First-principles data

Q: What does DFT-r2SCAN give for AgZn6Ga2 [Immm, #71]?
A: The incompressibility is 75 GPa.

Q: What does DFT-r2SCAN give for ThCr2Si2-type CeIr2Si2?
A: The incompressibility is 158 GPa.

Q: What does DFT-r2SCAN give for La2WN4 [Fddd, #70]?
A: The incompressibility is 119 GPa.

Q: What does DFT-r2SCAN give for Ca3Mg2Au2P4 [P-3m1]?
A: The incompressibility is 71 GPa.

Q: What does r2SCAN+U give for double perovskite Ca2MnReO6 [P21/c]?
A: The incompressibility is 141 GPa.

Task: estimate the r2SCAN+rVV10 result for Cs(C2HO4)(C2H2O4)·2H2O [P-1, #2].
Answer: incompressibility 23 GPa

Q: What does DFT-r2SCAN give for Mg3Cu2Zn7 [R-3m]?
A: The incompressibility is 86 GPa.

Q: What does DFT-r2SCAN give for TaCo6Al5 [Cmmm, #65]?
A: The incompressibility is 184 GPa.

Task: estimate the DFT-r2SCAN result for NdCrAsO [P4/nmm, #129].
Answer: incompressibility 82 GPa

Q: What does r2SCAN+rVV10 give for C11H11BrN2O2S [P-1, #2]?
A: The incompressibility is 12 GPa.

Task: estimate the DFT-r2SCAN result for NaSr3RhO6 [R-3c, #167].
Answer: incompressibility 103 GPa

Task: estimate the r2SCAN+rVV10 result for CaCl2·2H2O [Pbcn, #60].
Answer: incompressibility 18 GPa

Q: What does DFT-r2SCAN give for ferroelastic K1.5Na0.5SeO4?
A: The incompressibility is 34 GPa.

Q: What does DFT-r2SCAN give for Mg2Ni6C [Fm-3m, #225]?
A: The incompressibility is 173 GPa.

Task: estimate the DFT-r2SCAN result for Ca2PdGe [Amm2].
Answer: incompressibility 46 GPa

Task: estimate the DFT-r2SCAN result for PdGeF6 [P-31c].
Answer: incompressibility 52 GPa

Q: What does DFT-r2SCAN give for SrPdInGa [R3m, #160]?
A: The incompressibility is 56 GPa.

Task: estimate the r2SCAN+U result for SrMnF5 [C2/c, #15].
Answer: incompressibility 66 GPa

Task: estimate the r2SCAN+rVV10 result for NiS2F2 [P-1, #2].
Answer: incompressibility 44 GPa

Task: estimate the DFT-r2SCAN result for Zr2InGa [P4/mmm].
Answer: incompressibility 106 GPa

Q: What does r2SCAN+rVV10 give for C16H16Cl4N2O6U [P-1, #2]?
A: The incompressibility is 18 GPa.

Q: What does DFT-r2SCAN give for ScOF [P2_1/c, #14]?
A: The incompressibility is 67 GPa.

Q: What does DFT-r2SCAN give for SmRh6Ge4 [P-6m2]?
A: The incompressibility is 196 GPa.

Task: estimate the DFT-r2SCAN result for LaNiZn [C2/m, #12].
Answer: incompressibility 70 GPa

Task: estimate the DFT-r2SCAN result for Hf3Ir2In3 [P-62m, #189].
Answer: incompressibility 144 GPa

Q: What does DFT-r2SCAN give for EuCo2Si2 [I4/mmm]?
A: The incompressibility is 113 GPa.

Task: estimate the DFT-r2SCAN result for Y2CoCuGe4 [Amm2, #38].
Answer: incompressibility 104 GPa

Q: What does DFT-r2SCAN give for CaAg2Zn2 [I4/mmm, #139]?
A: The incompressibility is 64 GPa.

Task: estimate the DFT-r2SCAN result for RbSc(SeO3)2 [P6_3mc, #186].
Answer: incompressibility 39 GPa

Q: What does DFT-r2SCAN give for Sr2Ga3Al4Ge [P-4m2, #115]?
A: The incompressibility is 60 GPa.

Task: estimate the DFT-r2SCAN result for CaRh3C [Pm-3m, #221].
Answer: incompressibility 186 GPa

Task: estimate the DFT-r2SCAN result for La2Au4Zn3Sn [P-4m2, #115].
Answer: incompressibility 94 GPa